When an yttrium-for-lanthanum substitution adjacent to a hafnium-for-lanthanum substitution (Y_La–Hf_La) in A-type La2O3 (in its lowest form at each charge) is calculated with r2SCAN meta-GGA (remark: the supercell may bias an open shell's anisotropy; not checked against measurements), the strain derivative of the formation energy in charge state 0 under tensile biaxial strain in the (001) plane is 195 meV/%, the strain sensitivity of the defect formation energy under [100] uniaxial tensile stress, signed minimum over orientations (q = 0) is 7 meV/% and the dE_f/dε for uniaxial stress ∥ [100] (ε > 0 in tension, q = 0, max. over orientations) is 53 meV/%.
We ran HSE06 hybrid DFT on a zinc-for-aluminum substitution adjacent to an yttrium-for-aluminum substitution (Zn_Al–Y_Al) in sapphire (Al2O3) (in its lowest form at each charge) (remark: the supercell may bias an open shell's anisotropy; not checked against measurements) and found that its strain derivative of the formation energy in charge state 0 under tensile biaxial strain in the (001) plane is -548 meV/%, its strain sensitivity of the defect formation energy under [100] uniaxial tensile stress, signed minimum over orientations (q = 0) is -230 meV/% and its dE_f/dε for uniaxial stress ∥ [100] (ε > 0 in tension, q = 0, max. over orientations) is -166 meV/%.
We ran HSE06 hybrid DFT on a nitrogen-for-oxygen substitution adjacent to a nitrogen-for-oxygen substitution (N_O–N_O) in orthorhombic hafnium oxide (HfO2) in Pca2_1, no. 29 (in its lowest form at each charge) (remark: the supercell may bias an open shell's anisotropy; not checked against measurements) and found that its dE_f/dε_∥ ((001) biaxial strain, tension positive, charge state +1, EF = E_VBM) is -63 meV/% and its ∂E_form/∂ε for [100] uniaxial loading with free lateral relaxation, tensile strain positive, charge +1, Fermi energy at the VBM is 19 meV/%.
When a zinc-for-gallium substitution adjacent to a nitrogen-for-oxygen substitution (Zn_Ga–N_O) in monoclinic Ga2O3 (in its lowest form at each charge) is calculated with r2SCAN meta-GGA (remark: the pair may not be bound; the supercell may bias an open shell's anisotropy; not checked against measurements), the dE_f/dε_∥ ((001) biaxial strain, tension positive, charge state -1, EF = E_VBM) is -129 meV/% and the ∂E_form/∂ε for [100] uniaxial loading with free lateral relaxation, tensile strain positive, charge -1, Fermi energy at the VBM is -28 meV/%.
When a bismuth-for-silicon substitution (Bi_Si) in sinoite (Si2N2O) (in its lowest form at each charge) is calculated with DD-r2SCAN (remark: the supercell may bias an open shell's anisotropy; not checked against measurements), the strain derivative of the formation energy in charge state 0 under tensile biaxial strain in the (001) plane is -240 meV/% and the ∂E_form/∂ε for [100] uniaxial loading with free lateral relaxation, tensile strain positive, charge 0 is -146 meV/%.